{"formula": "trilayer nickelate La-438", "xc": "r2SCAN+U", "rms displacement along one axis at 298 K (La) [Å]": 0.073, "rms displacement along one axis at 298 K (Ni) [Å]": 0.088, "rms displacement along one axis at 298 K (O) [Å]": 0.086}
{"formula": "sulvanite Cu3NbS4", "sg": "P-43m", "xc": "r²SCAN", "rms displacement along one axis at 298 K (Cu) [Å]": 0.120, "rms displacement along one axis at 298 K (Nb) [Å]": 0.076, "rms displacement along one axis at 298 K (S) [Å]": 0.098}
{"formula": "ThNF", "sg": "R-3m", "xc": "r²SCAN", "rms displacement along one axis at 298 K (Th) [Å]": 0.058, "rms displacement along one axis at 298 K (N) [Å]": 0.073, "rms displacement along one axis at 298 K (F) [Å]": 0.093}
{"formula": "colquiriite-type LiCaCrF6", "xc": "r2SCAN+U", "rms displacement along one axis at 298 K (Li) [Å]": 0.122, "rms displacement along one axis at 298 K (Ca) [Å]": 0.089, "rms displacement along one axis at 298 K (Cr) [Å]": 0.081, "rms displacement along one axis at 298 K (F) [Å]": 0.112}